{"compound": "Sn3ZnO4", "space_group": "Pmm2", "system": "sheet, 2 layers", "method": "r2SCAN+D3(BJ)", "directionally averaged hole effective mass (harmonic mean) [m_e]": 0.666}
{"compound": "Ti2TaW3", "space_group": "P3m1", "system": "(11-20) surface, 6.7 Å film", "method": "LDA", "density of states N(E) averaged over approximately EF ± 0.2 eV [states/eV per atom]": 1.292}